First-principles data

## amorphous InGaZnO_x (In/Ga/Zn molar ratio 2/1/1), In atom (neighbours O at 2.10, 2.12, 2.28, 2.32 and 2.34 Å; H at 1.82 Å; nearest metal In at 3.15 Å; 1.81 Å from the defect) at an O vacancy holding one H (charge -1; as H on metal; the missing O was bonded to 3 In and 1 Ga; nearest metals In at 1.8 Å, In at 2.4 Å, Ga at 2.6 Å, In at 3.5 Å and In at 3.6 Å)
LAK on r2SCAN geometries results
remark: such values missed their lab check, which had only other elements; a learned potential made the glass; it may ionize in a larger cell; metals trap two of the electrons, and in HSE06 such forms are almost never as stable as charge +1; includes a lasting rearrangement of the glass
¹¹⁵In nuclear quadrupole coupling constant (C_Q): -283 MHz
EFG asymmetry parameter η: 0.87

## HBr adsorbed on Si-terminated C54-TiSi2(111) precovered with 8.8 Br per nm², 1.36 nm² cell
r2SCAN+rVV10//rev-vdW-DF2 results
remark: the same calculation in rev-vdW-DF2 missed its lab check on clean surfaces; the surface itself rearranges; an adsorbed state may be short-lived; the layer has a lower arrangement that the search missed; the search may have missed a lower arrangement of the layer; may include a further rebuilding of the surface; the layer is metastable
ΔE$_{ads}$ (negative for stable adsorption): -0.25 eV
shift in adsorption energy vs. the clean surface (positive if weaker): 0.01 eV

## second transition state in the aqueous cleavage of the B-N bond of B(OH)2-NHBH2 (a cluster model of boron nitride) by OH⁻, 3 further explicit waters, etchant at 1 mol/L, associative path; at this point: B-N breaks and H transfer
B3LYP-D4/C-PCM results
B-N bond distance (bond to the leaving group): 1.702 angstrom
absolute value of the imaginary frequency: 608 cm-1

## CuCl on Al-terminated theta-phase CuAl$_2$(001) with a preadsorbed chlorine density of 5.5 × 10¹⁴ atoms/cm², cell cross-section 1.46 nm^2
rev-vdW-DF2 results
remark: the layer rearranges into a higher form than its reference, and a lower one may exist
shortest bond from adsorbate Cu to surface Cu: 2.40 angstrom
d(Cu_ads–Al_surf), shortest: 2.45 angstrom
d(Cl_ads–Al_surf), shortest: 2.36 angstrom
Cu-Cl bond length of the adsorbed species: 2.25 angstrom

## zinc blende GaP, substitutional Ge impurity at the Ga site (Ge$_\text{Ga}$)
DD-RSH-CAM results
remark: a lower state may be missing; a further charge may be stable; this method missed its lab check
most positive stable charge: 1 e

## Cl on O's site in amorphous In-Ga oxide (In:Ga = 3:1), at an O site originally bonded to Ga at 1.89 Å, Ga at 1.98 Å, In at 2.15 Å, In at 2.45 Å
r2SCAN meta-GGA results
remark: a learned potential made the glass; not checked against measurements; one site in one model
energy change on filling the oxygen vacancy from ½Cl$_2$ (charge 0 before and +1 after, Fermi level at the conduction band edge, negative if favourable): -2.31 eV
energy change on filling the oxygen vacancy from ½Cl$_2$ (charge +2 before and +1 after, Fermi level at the conduction band edge, negative if favourable): -0.42 eV

## Au adatom on freestanding monolayer 1T-ZrS$_2$
r2SCAN+rVV10 results
remark: depends on the cell's size; such values missed their lab check
(0/-1) CTL above the VBM: 1.67 eV
(0/-1) CTL below the CBM: -0.14 eV
vacuum-aligned ε(0/-1): -5.12 eV

## SnO2 (P42/mnm) with W on 3.12% of the Sn sites (8.6×10²⁰ cm⁻³), periodic array of neutral dopants, at the undoped r2SCAN lattice
r2SCAN meta-GGA results
remark: the same calculation in HSE06 missed its lab check
relative change in optical effective mass due to spin-orbit coupling for the undoped host with rigid bands at the same electron density: 0.0 %